1. marcasite-type OsTe2(100), 10.5 Å thick: DFT-PBEsol surface energy 1.78 J/m2
2. tetragonal CaCoSi(100) [P4/nmm], 5.8 Å thick: r²SCAN+rVV10 surface energy 1.48 J/m2
3. orthorhombic MgYRh(010) [Pnma], 8.1 Å thick: SevenNet-0 (machine-learned potential) surface energy 1.00 J/m2
4. monoclinic Zr2CoGe2(010) [C2/m], 7.9 Å thick: SevenNet-0 (machine-learned potential) surface energy 1.70 J/m2
5. Ba2Rh [P-3m1], (11-20) surface, 8.8 Å film: BEEF-vdW (remark: doubtful: it includes the strain energy of another functional's geometry) surface energy 0.40 J/m2
6. BaCoTe2O8 [C2/m], (100) surface, 8.4 Å film: HISS (remark: doubtful: it includes the strain energy of another functional's geometry) surface energy 0.95 J/m2
7. Pt3In [I4/mmm], (100) surface, 6.1 Å film: r²SCAN+SOC surface energy 1.57 J/m2
8. orthorhombic Ni8Sn2Sb(001) [Immm], 16.4 Å thick: PET-OMat-S (machine-learned potential) surface energy 1.77 J/m2
9. trigonal ZrTa3Al2C2(11-20) [P3m1], 4.7 Å thick: r²SCAN+SOC (remark: doubtful: it includes the strain energy of another functional's geometry) surface energy 2.63 J/m2
10. orthorhombic SnO2(100) [Pnma], 9.2 Å thick: MACE-MPA-0 (machine-learned potential) surface energy 0.74 J/m2
11. tetragonal Mo8Ru(110) [I4/mmm], 6.6 Å thick: hybrid DFT (HSE06) (remark: doubtful: it includes the strain energy of another functional's geometry) surface energy 3.42 J/m2
12. tetragonal TaNb2Mn3(110) [P4/mmm], 6.4 Å thick: DFT-PBEsol surface energy 3.00 J/m2
13. rhombohedral ordered W1.5Mo1.5Al(10-10) [R32], 10.1 Å thick: DFT (r2SCAN) surface energy 3.16 J/m2
14. Ta8W [I4/mmm], (100) surface, 19.6 Å film: r²SCAN+SOC surface energy 2.71 J/m2
15. tetragonal CaNiGe(100) [P4/nmm], 12.4 Å thick: DFT (LDA) (remark: doubtful: it includes the strain energy of another functional's geometry) surface energy 1.11 J/m2
16. monoclinic Ni3Cu7(110) [C2/m], 10.2 Å thick: DFT (r2SCAN) surface energy 2.12 J/m2